Computed values

Hartree-Fock gives MgZnTi2O6 (space group R3) a ΔE_mix vs. R-3 ZnTiO3 and R-3 MgTiO3 of -0.403 meV per atom.